Calculated properties

| Formula | Space group | Case | measured | Method | Remark | Result |
|---|---|---|---|---|---|---|
| Sr-Ca-Mg-Ga compound SrCaMg$_3$Ga | R3m, no. 160 | - | - | HSE03 | - | volume 27.6 Å³ per atom |
| chalcopyrite AlAgS$_2$ | - | (001) in-plane biaxial strain of +2.4% | unstrained AlAgS2 (chalcopyrite, I-42d): band gap 3.13 eV | r2SCAN meta-GGA | - | calculated band gap 2.44 eV |
| zinc-blende AlP | - | [110]–[001] shear strain: +1.5% | unstrained AlP (F-43m): static permittivity 9.83 | r2SCAN+D3(BJ)-ATM | - | static permittivity 9.4 |
| AlNbO4 | P21212 | - | - | GGA-PBEsol | - | mean electron mass 1.23 electron masses |
| Ir-Pt-Rh compound IrPt$_3$Rh$_4$ | R-3m, no. 166 | at 1.5 GPa | - | optB88-vdW | - | volume 14.7 Å³ per atom |
| potassium zinc chloride KZnCl$_3$ | Cmc2$_1$, no. 36 | - | - | RS-DDH | - | calculated smallest direct gap 7.332 eV |
| V-Mn-Ga compound VMnGa$_2$ | F-43m, no. 216 | - | - | SG4 | doubtful: the cell is unstable against strain in DFT | elastic constant C11 140.7 GPa; elastic constant C12 202.5 GPa; elastic constant C44 1.04 GPa |
| cubic GaFeMn$_2$ | - | (001) biaxial strain, ε$_∥$ = -3%, ε$_⊥$ = 0 | - | r2SCAN meta-GGA | without LO-TO splitting | top optical phonon 313 cm⁻¹ |
| tungsten phosphide WP$_2$ | C2/m, no. 12 | uniaxial strain ε = +1.5% along [100] | - | HSE06 hybrid DFT | - | density of states within about 0.2 eV of the Fermi level 0.174 states/eV per atom; energy relative to the unstrained cell 4.189 meV/atom; uniaxial stress, positive in tension 6.144 GPa |
| NiWO4 | P2/c | +1% biaxial strain in the (001) plane | - | HSE06 hybrid DFT | not the ground state | net moment 0.33 μB per atom |
| Tl2ICl | Amm2 | -1% biaxial strain in the (001) plane | - | DFT-LDA | - | lowest optical phonon at the zone centre (negative if imaginary) 23.93 cm⁻¹ |
| ZrHfSe$_2$Te$_2$ | P2/m, no. 10 | - | - | r2SCAN+D3(BJ) | - | energy of formation -1.28 eV per atom |
| Mg2SnPbS2Se2 | Cm | - | - | r2SCAN+rVV10+SOC | - | volume 22.8 Å³ per atom |
| Cs-Rb-K-Bi compound CsRbKBi | F-43m, no. 216 | lattice parameters set to CsRbKSb values | - | r2SCANh | - | calculated band gap 1.43 eV |
| GaInCu$_2$Te$_2$Se$_2$ | Fmm2, no. 42 | - | - | GGA-PBEsol | without LO-TO splitting | top optical phonon 229 cm⁻¹ |
| scandium aluminum nitride Sc$_2$AlN$_3$ | P-3m1, no. 164 | (0001) in-plane biaxial strain of +2.4% | - | sX-LDA | - | calculated smallest direct gap 2.827 eV |